First-principles data

Within PET-OMat-S (machine-learned potential), monoclinic Sr2Ru2CP2 [C2/m] is found to have a lowest optical phonon at the zone centre (negative if imaginary) of 99.07 cm⁻¹.

orthorhombic LaCuZn2Si [Imm2] was studied in PET-OMAD-S (machine-learned potential), where its lowest optical phonon at the zone centre (negative if imaginary) equals 80.40 cm⁻¹.

Within MACE-MPA-0 (machine-learned potential), tetragonal Pb2SnHf3O9 [P4/mmm] is found to have a lowest optical phonon at the zone centre (negative if imaginary) of -138.3 cm⁻¹.

Within PET-OMat-S (machine-learned potential), tetragonal MnNiSn4 [P4/mmm] (remark: not the ground state) is found to have a lowest optical phonon at the zone centre (negative if imaginary) of 25.76 cm⁻¹.

triclinic CaTi2O5 [P-1] was studied in SevenNet-0 (machine-learned potential), where its lowest optical phonon at the zone centre (negative if imaginary) equals -93.28 cm⁻¹.

tetragonal EuNiSn3 [I4mm] was studied in PET-OMat-S (machine-learned potential), where its lowest optical phonon at the zone centre (negative if imaginary) equals 56.37 cm⁻¹.

tetragonal GaCu2Ag [P4/mmm] was studied in PET-OMat-S (machine-learned potential), where its lowest optical phonon at the zone centre (negative if imaginary) equals 54.25 cm⁻¹.

tetragonal RuMoS4Cl [P4/nmm] was studied in r2SCAN+rVV10, where its lowest optical phonon at the zone centre (negative if imaginary) equals -85.26 cm⁻¹.